Task: estimate the r²SCAN+rVV10 result for the 121Sb Mössbauer parameters of Ba8BiSb3At4 (No. 166).
Answer: Sb Mössbauer isomer shift with respect to InSb 1.15 mm/s, quadrupolar coupling constant at the Sb nucleus -1.99 mm/s, electric field gradient Vzz at Sb 4.53 ×10²¹ V/m² and asymmetry parameter of the electric field gradient at Sb 0.08

Task: estimate the DFT (r2SCAN) result for the 121Sb Mössbauer parameters of Pd4SnSb (No. 62).
Answer: Sb Mössbauer isomer shift with respect to InSb 1.00 mm/s, quadrupolar coupling constant at the Sb nucleus -6.41 mm/s, electric field gradient Vzz at Sb 14.6 ×10²¹ V/m² and asymmetry parameter of the electric field gradient at Sb 0.65

Q: What does r²SCAN+rVV10 give for the 121Sb Mössbauer parameters of NaTl3Sb2Te6 (No. 12)?
A: The Sb Mössbauer isomer shift with respect to InSb is -5.65 mm/s, the quadrupolar coupling constant at the Sb nucleus is -0.65 mm/s, the electric field gradient Vzz at Sb is 1.48 ×10²¹ V/m² and the asymmetry parameter of the electric field gradient at Sb is 0.87.

Q: What does r²SCAN+rVV10 give for the 121Sb Mössbauer spectrum of Nb2CSb2 (R-3m)?
A: The Sb Mössbauer isomer shift with respect to InSb is -2.70 mm/s, the quadrupolar coupling constant at the Sb nucleus is 16.20 mm/s, the electric field gradient Vzz at Sb is -37.0 ×10²¹ V/m² and the asymmetry parameter of the electric field gradient at Sb is 0.00.

Task: estimate the r²SCAN+rVV10 result for the 121Sb Mössbauer spectrum of K4SbBr (C2/c).
Answer: Sb Mössbauer isomer shift with respect to InSb 0.83 mm/s, quadrupolar coupling constant at the Sb nucleus -2.83 mm/s, electric field gradient Vzz at Sb 6.45 ×10²¹ V/m² and asymmetry parameter of the electric field gradient at Sb 0.25

Task: estimate the r²SCAN+rVV10 result for the 121Sb Mössbauer parameters of Cs3Sb2Br9 (No. 164).
Answer: Sb Mössbauer isomer shift with respect to InSb -8.65 mm/s, quadrupolar coupling constant at the Sb nucleus 1.74 mm/s, electric field gradient Vzz at Sb -3.97 ×10²¹ V/m² and asymmetry parameter of the electric field gradient at Sb 0.00

Task: estimate the DFT (r2SCAN) result for the 121Sb Mössbauer spectrum of Tl3Ca2SbO6 (C2/m).
Answer: Sb Mössbauer isomer shift with respect to InSb 7.33 mm/s, quadrupolar coupling constant at the Sb nucleus -3.12 mm/s, electric field gradient Vzz at Sb 7.12 ×10²¹ V/m² and asymmetry parameter of the electric field gradient at Sb 0.42

Q: What does DFT (r2SCAN) give for the 121Sb Mössbauer parameters of AuSbO3 (No. 12)?
A: The Sb Mössbauer isomer shift with respect to InSb is 7.41 mm/s, the quadrupolar coupling constant at the Sb nucleus is -3.33 mm/s, the electric field gradient Vzz at Sb is 7.59 ×10²¹ V/m² and the asymmetry parameter of the electric field gradient at Sb is 0.78.

Task: estimate the DFT (r2SCAN) result for the 121Sb Mössbauer parameters of Sc5Sn2Sb2 (No. 64).
Answer: Sb Mössbauer isomer shift with respect to InSb 1.41 mm/s, quadrupolar coupling constant at the Sb nucleus 1.94 mm/s, electric field gradient Vzz at Sb -4.41 ×10²¹ V/m² and asymmetry parameter of the electric field gradient at Sb 0.51

Task: estimate the DFT (r2SCAN) result for the 121Sb Mössbauer parameters of Zr2Ni4GaSb (No. 164).
Answer: Sb Mössbauer isomer shift with respect to InSb 3.23 mm/s, quadrupolar coupling constant at the Sb nucleus -3.28 mm/s, electric field gradient Vzz at Sb 7.48 ×10²¹ V/m² and asymmetry parameter of the electric field gradient at Sb 0.00

Task: estimate the DFT (r2SCAN) result for the 121Sb Mössbauer parameters of ScCoSb (No. 216).
Answer: Sb Mössbauer isomer shift with respect to InSb 2.46 mm/s, quadrupolar coupling constant at the Sb nucleus 0.52 mm/s, electric field gradient Vzz at Sb -1.20 ×10²¹ V/m² and asymmetry parameter of the electric field gradient at Sb 0.00

Task: estimate the DFT (r2SCAN) result for the 121Sb Mössbauer parameters of Y6SbS4 (No. 63).
Answer: Sb Mössbauer isomer shift with respect to InSb 1.67 mm/s, quadrupolar coupling constant at the Sb nucleus 6.17 mm/s, electric field gradient Vzz at Sb -14.1 ×10²¹ V/m² and asymmetry parameter of the electric field gradient at Sb 0.68

Task: estimate the DFT (r2SCAN) result for the 121Sb Mössbauer parameters of Ta2Ir2InSb (No. 122).
Answer: Sb Mössbauer isomer shift with respect to InSb 3.18 mm/s, quadrupolar coupling constant at the Sb nucleus -0.47 mm/s, electric field gradient Vzz at Sb 1.08 ×10²¹ V/m² and asymmetry parameter of the electric field gradient at Sb 0.00

Task: estimate the DFT (r2SCAN) result for the 121Sb Mössbauer parameters of Pd6Zn5Sb (No. 65).
Answer: Sb Mössbauer isomer shift with respect to InSb 1.51 mm/s, quadrupolar coupling constant at the Sb nucleus 1.62 mm/s, electric field gradient Vzz at Sb -3.71 ×10²¹ V/m² and asymmetry parameter of the electric field gradient at Sb 0.77

Task: estimate the DFT (r2SCAN) result for the 121Sb Mössbauer spectrum of Pd6CuSb (C2/m).
Answer: Sb Mössbauer isomer shift with respect to InSb 1.70 mm/s, quadrupolar coupling constant at the Sb nucleus 2.58 mm/s, electric field gradient Vzz at Sb -5.88 ×10²¹ V/m² and asymmetry parameter of the electric field gradient at Sb 0.40

Q: What does DFT (r2SCAN) give for the 121Sb Mössbauer parameters of BaNiRhSb2 (No. 119)?
A: The Sb Mössbauer isomer shift with respect to InSb is 0.85 mm/s, the quadrupolar coupling constant at the Sb nucleus is -7.00 mm/s, the electric field gradient Vzz at Sb is 16.0 ×10²¹ V/m² and the asymmetry parameter of the electric field gradient at Sb is 0.14.